DFT results

Compound  Case  Theory  Remark  Result
Lu–Au pair (neutral atoms, isolated)  lowest electronic state found, spin-unrestricted  scalar-relativistic r2SCAN  -  ⟨S²⟩ value at R = 1 Å 2.02; ⟨S²⟩ value at R = 1.1 Å 2.01; ⟨S²⟩ value at R = 1.2 Å 2.01; ⟨S²⟩ value at R = 1.3 Å 2.01; ⟨S²⟩ value at R = 1.4 Å 2.01; ⟨S²⟩ value at R = 1.5 Å 2.01
a-In–Ga–Zn–O with cation ratio In:Ga:Zn = 2:1:1  Zn atom (neighbours O at 1.89, 1.94, 1.97 and 2.32 Å; nearest metal Zn at 3.21 Å; 1.89 Å from the defect) at an O vacancy (charge +2; the missing O was bonded to 1 In, 1 Ga and 2 Zn; nearest metals Zn at 1.9 Å, In at 2.4 Å, Zn at 2.8 Å, Ga at 2.8 Å and Ga at 3.6 Å)  LAK ΔSCF on r2SCAN geometries  not checked against measurements; a learned potential made the glass; includes a lasting rearrangement of the glass; without the cell's charged background, about 0.2 eV higher per unit of positive charge  Zn 2p core-level shift (CLS) from the mean Zn binding energy in the pristine film 0.38 eV